DFT results

1. Li5Ti4F18 (R-3): r2SCAN crystallographic density Dx 2.37 g/cm³, ΔE vs. competing phases 88 meV/atom, energy of cohesion 4.99 eV per atom, density of states at the Fermi level 0.12 per eV per atom
2. Y2Ni17 (R-3m, no. 166): r2SCAN crystallographic density Dx 8.38 g/cm³, ΔE vs. competing phases 16 meV/atom, energy of cohesion 4.77 eV per atom, density of states at the Fermi level 1.04 per eV per atom [experimental value: Y2Ni17 (P63/mmc): density 8.126 g/cm³ (from lattice constants)]
3. CaMn2P2 (P-3m1): r2SCAN crystallographic density Dx 3.60 g/cm³, ΔE vs. competing phases -143 meV/atom, energy of cohesion 4.05 eV per atom
4. La2RhTl8 (P4/mmm): r2SCAN crystallographic density Dx 11.28 g/cm³, ΔE vs. competing phases -3 meV/atom, energy of cohesion 3.07 eV per atom, density of states at the Fermi level 0.44 per eV per atom
5. Pt2SnBi3 (Pm, no. 6): r2SCAN+rVV10 crystallographic density Dx 12.32 g/cm³, ΔE vs. competing phases 21 meV/atom, energy of cohesion 4.21 eV per atom, density of states at the Fermi level 0.28 per eV per atom
6. Ni2PdO3 (P-3m1, no. 164): r2SCAN crystallographic density Dx 7.68 g/cm³, ΔE vs. competing phases 176 meV/atom, energy of cohesion 4.47 eV per atom
7. CsK2Cu3Sb2 (R-3m): r2SCAN crystallographic density Dx 4.46 g/cm³, energy of cohesion 2.70 eV per atom
8. Pr2Co13B4 (P-6m2): PBE crystallographic density Dx 8.27 g/cm³, ΔE vs. competing phases 54 meV/atom, density of states at the Fermi level 0.74 per eV per atom
9. 21R-silicon carbide: PBE crystallographic density Dx 3.17 g/cm³, ΔE vs. competing phases 3 meV/atom, energy of cohesion 6.41 eV per atom [experimental value: SiC (moissanite (hexagonal), P63mc): density 3.2 g/cm³; SiC (phase not stated): cohesive energy 6.34 eV per atom (bulk 3D crystal)]
10. Ba2PbFeO6 (I4mm, no. 107): r2SCAN crystallographic density Dx 7.42 g/cm³, energy of cohesion 4.90 eV per atom
11. BeCO3 (beryllium carbonate) (P21/c, no. 14): r2SCAN+rVV10 crystallographic density Dx 2.50 g/cm³, energy of cohesion 6.02 eV per atom
12. Hf7O11N2 (C2/m, no. 12): PBE crystallographic density Dx 8.49 g/cm³, ΔE vs. competing phases 62 meV/atom, energy of cohesion 7.58 eV per atom